When Ag5Sr (space group No. 216) is calculated with DFT-r2SCAN, the volumetric mass density is 8.319 g cm⁻³, the average nearest-neighbour interatomic distance is 2.957 Å, the unit cell dimension a is 7.940 Å and the average distance from the Sr site to its 16 nearest neighbors is 3.330 Å. As measured, Ag5Sr (hexagonal, P6/mmm) has a density of 8.16 g/cm³.